First-principles data

crystal	space group	functional	result
CaRh2Zn9 intermetallic	I4_1/amd	r2SCAN	4d orbital population per Rh atom (occupied states) 8.9; occupied Rh 4d band center relative to the Fermi level -2.43 eV; 3d orbital population per Zn atom (occupied states) 10; occupied Zn 3d band center relative to the Fermi level -7.57 eV
LiTlTcF6 (lithium thallium technetium fluoride)	P-31c	r2SCAN	2p orbital population per F atom (occupied states) 5.6; centroid of the occupied F 2p PDOS (E_VBM = 0) -4.14 eV
Tl2SrO4	Pnma	r2SCAN	6s orbital population per Tl atom (occupied states) 0.8; centroid of the occupied Tl 6s PDOS (E_VBM = 0) -5.15 eV; 6p orbital population per Tl atom (occupied states) 0.7; centroid of the occupied Tl 6p PDOS (E_VBM = 0) -2.69 eV; 2p orbital population per O atom (occupied states) 5.0; centroid of the occupied O 2p PDOS (E_VBM = 0) -1.84 eV
Bi2MgO5	Pbca	r2SCAN	6s orbital population per Bi atom (occupied states) 1.4; centroid of the occupied Bi 6s PDOS (E_VBM = 0) -8.68 eV; 6p orbital population per Bi atom (occupied states) 1.2; centroid of the occupied Bi 6p PDOS (E_VBM = 0) -3.80 eV; 2p orbital population per O atom (occupied states) 5.1; centroid of the occupied O 2p PDOS (E_VBM = 0) -2.36 eV
Sr2ZnO2IBr	I4mm	r2SCAN+rVV10	3d orbital population per Zn atom (occupied states) 9.9; centroid of the occupied Zn 3d PDOS (E_VBM = 0) -6.15 eV; 2p orbital population per O atom (occupied states) 5.4; centroid of the occupied O 2p PDOS (E_VBM = 0) -2.87 eV; 5p orbital population per I atom (occupied states) 5.7; centroid of the occupied I 5p PDOS (E_VBM = 0) -2.68 eV
MnPtZnGa intermetallic	I-4m2	r2SCAN	3d orbital population per Mn atom (occupied states) 5.7; occupied Mn 3d band center relative to the Fermi level -3.20 eV; 5d orbital population per Pt atom (occupied states) 9.1; occupied Pt 5d band center relative to the Fermi level -4.08 eV; 3d orbital population per Zn atom (occupied states) 10; occupied Zn 3d band center relative to the Fermi level -7.90 eV
TlBa2YCu2O7	P4/mmm	r2SCAN+U	4d orbital population per Y atom (occupied states) 1.2; centroid of the occupied Y 4d PDOS (E_VBM = 0) -3.29 eV; 3d orbital population per Cu atom (occupied states) 9.2; centroid of the occupied Cu 3d PDOS (E_VBM = 0) -3.84 eV; 2p orbital population per O atom (occupied states) 5.1; centroid of the occupied O 2p PDOS (E_VBM = 0) -2.17 eV
Y2Ni4PdAs3	P-4m2	r2SCAN	4s orbital population per As atom (occupied states) 1.6; occupied As 4s band center relative to the Fermi level -12.21 eV; 4p orbital population per As atom (occupied states) 3.8; occupied As 4p band center relative to the Fermi level -4.50 eV